DFT results

compound	system	method	remark	q_IAO(O) in the ground state [e]
amorphous HfO2 on amorphous SiO2	O atom (bonded to 2 Si at 1.70 to 1.74 Å and 1 Hf at 2.27 Å; 3.7 Å from the defect's centre; 0.1 Å into the amorphous HfO2 from the interface) at an O vacancy (charge +2; 3.1 Å into the amorphous SiO2 from the interface) in a stack	HSE06 hybrid DFT	one small model of the interface; includes a wider rearrangement of the stack	-0.88
GeO2/Ge(001) (model 2)	O atom (bonded to 2 Ge at 1.74 Å with an angle of 118°; 4.6 Å into the amorphous GeO2 from the interface) in a stack	HSE06 hybrid DFT	one small model of the interface	-0.83